Q: What does SOGGA give for AlRu$_5$W$_2$ in Amm2?
A: The electronic DOS in a window of about ±0.2 eV centered on the Fermi energy is 0.816 states/eV per atom.

Q: What does OFR2 give for ZrAgGe2 in P4/nmm?
A: The E$_{form}$ is -0.4 eV per atom.

Q: What does r2SCAN meta-GGA give for Na2Ga2OSe3 in C2?
A: The lattice parameter a is 10.43 Å, the cell parameter along the b axis is 6.385 Å, the c lattice constant is 6.149 Å, the density is 4.082 g/cm3, the average nearest-neighbor distance ⟨d$_{NN}$⟩ is 2.199 Å and the conventional unit cell angle β is 119.5 degrees.

Task: estimate the HSE06 hybrid DFT result for Sr2CuPdAl6 in Amm2.
Answer: theoretical energy band gap 0.0 eV

Task: estimate the DFT (PBEsol) result for GaInPSb in Pmm2.
Answer: cell volume per atom 27 Å^3/atom

Q: What does MACE-MPA-0 (machine-learned potential) give for SnZn$_2$SiAs$_4$ in I$\bar{4}$2m (at 1.5 GPa) (remark: without LO-TO splitting)?
A: The highest Γ-point phonon frequency is 379 1/cm.

Task: estimate the vdW-DF2 result for MgSb$_2$F$_{12}$ (magnesium hexafluoroantimonate) in P$\bar{1}$.
Answer: theoretical energy band gap 3.8 eV

Q: What does DFT (PBEsol) give for CaSb2SnO6 in R3 (+2.25% shear strain between [1-100] and [0001])?
A: The average nearest-neighbor distance ⟨d$_{NN}$⟩ is 2.054 Å, the shortest O–neighbor distance in the first coordination shell is 2.019 Å and the d$_{max}$ from O to its first coordination shell is 2.213 Å.

Q: What does r2SCAN meta-GGA give for PtRhWV in Pmmm (remark: without LO-TO splitting)?
A: The highest Γ-point phonon frequency is 236 1/cm.

Task: estimate the GAM result for AlIn$_3$As$_2$Sb$_2$ in P3m1.
Answer: bulk modulus B 37 GPa

Task: estimate the PET-OMat-S (machine-learned potential) result for Au$_2$Cs$_3$I in Immm.
Answer: Hill-averaged shear modulus G$_H$ 4.07 GPa, E$_{Hill}$ 10.24 GPa, polycrystalline Poisson's ratio ν (Hill average) 0.258, polycrystalline longitudinal sound velocity 1.641 km/s, speed of sound (shear waves, polycrystal) 0.937 km/s and Debye characteristic temperature from elastic data 81.58 K

Q: What does HSE06+D3(BJ) give for PtZr$_2$S$_4$Se$_2$ in P3m1?
A: The theoretical energy band gap is 0.6 eV.

Task: estimate the HSE06 hybrid DFT result for Cd$_6$S$_5$Te in P3m1.
Answer: theoretical lowest direct band-gap energy E$_{dir}$ 0.705 eV

Task: estimate the DFT (PBEsol) result for HfSnO$_3$ in R3m.
Answer: n$_{avg}$ (long-wavelength limit, mean over directions) 2.413 and birefringence (n$_e$ − n$_o$) -0.086

Task: estimate the SevenNet-l3i5 (machine-learned potential) result for InRuLi$_2$ in F$\bar{4}$3m.
Answer: E$_{form}$ 0.0 eV per atom

Task: estimate the r2SCAN meta-GGA result for ZnTiO3 in P-1 (+1% biaxial strain in the (001) plane) (remark: without LO-TO splitting).
Answer: highest Γ-point phonon frequency 850 1/cm

Q: What does TASK give for MgSiPAs in I2$_1$2$_1$2$_1$?
A: The theoretical energy band gap is 2.1 eV.

Q: What does HSE06 hybrid DFT give for Pt$_5$Pd in C2/m?
A: The cell volume per atom is 15 Å^3/atom.

Task: estimate the HSE06 hybrid DFT result for Lu$_2$S$_2$Se in Immm.
Answer: lowest zone-centre optic mode frequency (negative when imaginary) 60.20 1/cm

Q: What does DFT-LDA give for K2N3I in P4/mbm?
A: The theoretical lowest direct band-gap energy E$_{dir}$ is 3.869 eV.

Q: What does r2SCAN meta-GGA give for Ta in Im-3m (+1.2% uniaxial strain along [111])?
A: The basal-plane resistivity scaling figure of merit (ρ$_{0λ}$) is 4.364 10⁻¹⁶ Ω m², the product of resistivity and electron mean free path along the c direction is 4.340 10⁻¹⁶ Ω m², the elastic strain energy is 1.277 meV atom⁻¹ and the uniaxial tensile stress (negative in compression) is 2.203 GPa.

Task: estimate the r2SCAN meta-GGA result for CuAuK$_2$S$_2$ in C2/m.
Answer: electron effective mass 0.36 m₀

Q: What does DFT (PBEsol) give for Tl$_3$Sr$_2$BaS$_3$Cl$_3$ in Cm (+2% biaxial strain in the (001) plane, other dimensions held)?
A: The ε(0) is 11.

Task: estimate the PET-OMAD-S (machine-learned potential) result for Ba2PtH4 in I4/mmm.
Answer: lowest zone-centre optic mode frequency (negative when imaginary) 62.49 1/cm